First-principles data

compound & space group & theory & result \\
\hline
F$_5$NiSr & P2$_1$2$_1$2$_1$ & r2SCAN+U shifted to the HSE06 gap & refractive index for 589 nm light polarised parallel to the a-axis 1.71; RI at 589 nm (along b) 1.68; refractive index at 589 nm for light polarized along c 1.75 \\
K$_3$NS$_2$O$_6$·H$_2$O & P$\bar{1}$ & r2SCAN shifted to the HSE06 gap & refractive index (589 nm, 48° from c) 1.55; refractive index (589 nm, 42° from c) 1.57; refractive index for 589 nm light polarised at an angle of 17° to the b-axis 1.58 \\
Ca$_2$F$_7$Ga & Pnma & r2SCAN shifted to the HSE06 gap & refractive index for 589 nm light polarised parallel to the a-axis 1.44; RI at 589 nm (along b) 1.44; refractive index at 589 nm for light polarized along c 1.46 \\
BaY2S4 & Pnma & r2SCAN+rVV10 shifted to the HSE06 gap & refractive index for 589 nm light polarised parallel to the a-axis 2.42; RI at 589 nm (along b) 2.47; refractive index at 589 nm for light polarized along c 2.46 \\
Br$_4$Ca$_2$Cl$_3$Cs$_3$ & Immm & r2SCAN+rVV10 shifted to the HSE06 gap & refractive index for 589 nm light polarised parallel to the a-axis 1.70; RI at 589 nm (along b) 1.71; refractive index at 589 nm for light polarized along c 1.71 \\
AlNaO$_5$U & C2/c & r2SCAN shifted to the HSE06 gap & RI at 589 nm (along b) 1.91; n(589 nm) at 9° from the a axis 1.92; RI at 589 nm (close to the ab-plane normal) 1.97 \\
Er$_2$S$_5$Zr & Pnma & r2SCAN shifted to the HSE06 gap & refractive index for 589 nm light polarised parallel to the a-axis 3.03; RI at 589 nm (along b) 3.12; refractive index at 589 nm for light polarized along c 3.03 \\
Mg$_2$Rb$_3$Se$_6$U & C2/m & r2SCAN+rVV10 shifted to the HSE06 gap & refractive index n for 589 nm light polarised normal to (001) 2.37; n(589 nm) at 32° from the a axis 2.58; refractive index for 589 nm light polarised at an angle of 32° to the b-axis 2.59 \\
Br$_6$SrTbTl & P$\bar{3}$1c & r2SCAN+rVV10 shifted to the HSE06 gap & refractive index at 589 nm (E ⊥ c) 1.90; refractive index at 589 nm for light polarized along c 1.88 \\
CsGeI$_6$Nd & P312 & r2SCAN+rVV10 shifted to the HSE06 gap & refractive index at 589 nm (E ⊥ c) 2.24; refractive index at 589 nm for light polarized along c 2.16 \\
AuCsSe$_2$ & Cmcm & r2SCAN+rVV10 shifted to the HSE06 gap & refractive index for 589 nm light polarised parallel to the a-axis 1.82; RI at 589 nm (along b) 2.58; refractive index at 589 nm for light polarized along c 3.33 \\
C$_6$H$_9$BBr$_3$P & P2$_1$/c & r2SCAN+rVV10 shifted to the HSE06 gap & index of refraction at 589 nm approximately perpendicular to the bc-plane 1.79; RI at 589 nm (along b) 1.79; refractive index (589 nm, 10° from c) 1.83 \\